HSE06 gives Ga vacancy (V_Ga) near the heterojunction of pseudomorphic In<sub>0.5</sub>Ga<sub>0.5</sub>As with InP(001) (In<sub>0.5</sub>Ga<sub>0.5</sub>As side of interface 1, depth 5.2 Å, 4 As first neighbours) (remark: one site in one model; a broken-symmetry spin state) a total spin magnetization in charge state -1 of 0.00 μ_B, a smallest As-As interatomic distance across the vacant site (charge state -1) of 3.48 Å and a maximum Hirshfeld spin moment on a single atom (As), charge state -1 of 0.46 μ_B.
r²SCAN+rVV10 gives single B atom on free-standing h-BN (monolayer), four-atom vacancy of one N and its three neighbours, 6 rim–H terminations (where the atom lands) (remark: bonds of the sheet break open) a net magnetic moment of 1 μ_B.
HSE06 gives an O vacancy with added NH near the interface of orthorhombic HfO2(100) on amorphous SiO2 (0.3 Å into the orthorhombic HfO2 from interface 1) (remark: one site in one model; its depth differs with its charge) a total spin magnetization in charge state +2 of 0.00 μ_B.
HSE06 gives an arsenic vacancy with F added, close to the interface between Al<sub>2</sub>O<sub>3</sub> and In-terminated InAs(001) (InAs side, 2.0 Å from interface 1, i.e. the upper (001) face of InAs with cation termination meeting Al<sub>2</sub>O<sub>3</sub>) (remark: one site in one model; its depth differs with its charge) a total spin magnetization in charge state +1 of 1 μ_B, a shortest bond length of the F atom, to In, charge state +1 of 2.193 Å, an IAO partial charge on F (charge state +1) of -0.55 e and a maximum Hirshfeld spin moment on a single atom (In), charge state +1 of 0.45 μ_B.